Calculated properties

| crystal | system | theory | remark | log10(R_W(110)/R_Si3N4) for uptake at 250 °C |
|---|---|---|---|---|
| adsorbate-free W(110) against non-crystalline Si3N4 with 4.3 NH2 and 4.3 NH per square nanometre | initial uptake of MoCl5 after the inhibitor trichloro(propyl)silane (100 Pa; a full layer wherever it stays), precursor pressure of 10 Pa | transition-state theory on r²SCAN+rVV10 (no better than guessing on published processes) | this method missed its lab check on sticking probabilities; first steps on ideal surfaces, not a film's selectivity; one patch of a glass that a learned potential made; the slab has a lower form; this approach missed its lab check on selectivity; uptake on Si3N4 is rough; uptake on W(110) is rough | 17.5 |